First-principles data

an unsupported (011) nanosheet comprising 10 cationic layers of m-HfO₂ (P21/c) (clean surface) was studied in one-shot HSE06 on r2SCAN+rVV10 orbitals and geometries (remark: not checked against measurements; the k-mesh can miss a band edge), where its bulk-referenced electron affinity (average of the two surfaces) equals 1.35 eV.